Crystal & Symmetry & System & Functional & Remark & Result \\
\hline
PtCuZn3 & C2/c & (001) surface, 8.7 Å film & HISS & - & WF 4.80 eV \\
Ca$_2$Pd$_3$RhGe$_2$P$_2$ & #5 & - & r2SCAN & - & density of states within about 0.4 eV of the Fermi energy 0.506 states/eV per atom; CaRh$_2$GeP–CaPd$_2$GeP mixing energy (I4mm endmembers as reference) 22.25 meV atom⁻¹ \\
Sc$_3$Ga$_3$Al$_2$N$_8$ & #81 & neutral scandium antisite on the gallium site (ScGa) (site 2 of 2), 32-atom cell & GW (G0W0@r2SCAN) & - & theoretical largest eigenvalue gap in the neighborhood of the Fermi level 4.240 eV; theoretical gap between the highest occupied and lowest unoccupied levels 4.240 eV \\
Bi$_4$STe$_2$Se$_3$ & #8 & - & PBEsol+D3(BJ) & doubtful: it includes the strain energy of another functional's geometry & formation energy per atom -0.33 eV per atom \\
ZrF$_4$ & #68 & atomically thin sheet, 3 layers & r2SCAN+D3(BJ)-ATM & - & cleaving energy 0.20 J m-2 \\
CdBr$_2$ & #166 & atomically thin sheet, 3 layers & r2SCAN+D3(BJ) & - & cleaving energy 0.21 J m-2 \\
SrCeI$_4$(100) surface & #15 & 8.3 Å film & LDA & - & net spin moment 0.21 μB per atom \\
LaTa2Ru3 & P4/mmm & neutral Ru-on-Ta antisite, 24-atom cell, from the pure elements & r2SCAN & - & ΔE$_f$ 2.31 eV \\